Simulation summary

orthorhombic MnAsS in Pmn21, orthorhombic / DFT-PBE / calculated direct band gap 0.13 eV
orthorhombic RbFeAl2F9 in Cmmm, orthorhombic / DFT-PBE / calculated direct band gap 0.71 eV
hexagonal Na6MnS4 in P63mc, hexagonal / DFT-r2SCAN / calculated direct band gap 2.35 eV
tetragonal NaLiBe2As2 in P4/nmm, tetragonal / DFT-HSE06 / calculated direct band gap 1.77 eV
orthorhombic PbHgF6 in Amm2, orthorhombic / DFT-r2SCAN / calculated direct band gap 0.46 eV
hexagonal CsSnSb in P63mc, hexagonal / DFT-HSE06 / calculated direct band gap 0.63 eV
cubic Ba2LaSbO6 in Fm-3m, cubic / DFT-r2SCAN / calculated direct band gap 4.94 eV
monoclinic SnO2 (tin dioxide) in C2/m, monoclinic / DFT-HSE06 / calculated direct band gap 3.01 eV / calculated density 5.99 g/cm³ / E_compound − E_competing phases 151 meV per atom [experiment: SnO2 (phase not stated): density = 6950 kg/m³ (tetragonal); SnO2 (rutile, P42/mnm): band gap = 3.7 eV]